Calculated properties

| crystal | space group | case | functional | remark | result |
|---|---|---|---|---|---|
| SiO₂/Si(001) | - | Si atom (bonded to 1 O at 1.67 Å and 3 Si at 2.36 to 2.57 Å; 1.4 Å from the defect's centre; 0.6 Å into the Si from the interface) at an O vacancy (charge 0; 0.5 Å into the amorphous SiO2 from the interface) in a stack | r2SCAN ΔSCF on HSE06 geometries | atoms' shifts narrowly missed their lab check; one small model of the interface; the frozen core made Si's shifts 12% too large in test molecules | binding-energy shift of the Si 2p photoemission line from its mean position in the defect-free Si interior 1.32 eV |
| diamond cubic Si | Fd-3m | Bi on Si's site next to interstitial N, charge +2, atom: Si with 1 N at 1.74 Å, 2 Si at 2.32 Å and 1 Bi at 2.77 Å, 1.7 Å from the defect | HSE06 ΔSCF on r2SCAN geometries | such values missed their lab check; one k-point can split like atoms by about 0.3 eV; the frozen core may make Si's shifts 10 to 20% too large | Si 2p core-level shift (CLS) referenced to the ideal bulk crystal 1.70 eV |